Calculated properties

We ran PBEsol on HSE06 geometries on technetium replacing aluminum (Tc(Al)) in wurtzite aluminum nitride (charge +2, spin 1, about C3v symmetry, nucleus: Tc with 4 N at 1.89 to 1.94 Å, part of the defect and with the most spin) (remark: not checked against measurements) and found that its quadrupole coupling constant C_Q of ⁹⁹Tc is -1.32 MHz.
We ran PBEsol on HSE06 geometries on a technetium dopant on a hafnium site in monoclinic HfO₂ (charge +1, spin 1, about C1 symmetry, nucleus: Tc with 7 O at 1.93 to 2.15 Å, part of the defect and with the most spin) (remark: not checked against measurements) and found that its quadrupole coupling constant C_Q of ⁹⁹Tc is -25.9 MHz.